Q: What does MACE-MPA-0 (machine-learned potential) give for LaTlS2 [R-3m] (on the lattice of LaTlSe2)?
A: The arithmetic mean of the Voigt and Reuss shear moduli is 14.26 GPa, the polycrystalline Young's modulus (Hill) is 36.08 GPa, the elastic stiffness coefficient c11 is 59.23 GPa, the elastic stiffness coefficient c12 is 15.23 GPa, the elastic stiffness coefficient c13 is 11.94 GPa and the elastic stiffness coefficient c33 is 39.07 GPa.

Q: What does PBEsol+DMFT give for MgTaRuPt [F-43m]?
A: The maximum PM-phase persistent d-shell moment is 0.172 μB, the highest instantaneous on-site magnetic moment of the d electrons is 1.435 μB and the quasiparticle mass enhancement is 1.096.

Task: estimate the BLYP result for MgZrCu4 [F-43m, No. 216].
Answer: heat of formation -0.18 eV/atom

Q: What does hybrid DFT (HSE06) give for NiAs-type baria [P6_3/mmc, No. 194]?
A: The calculated E_g is 3.83 eV.
In experiments on BaO (phase not stated), the band gap is 3.98 eV (2 K, direct, at X).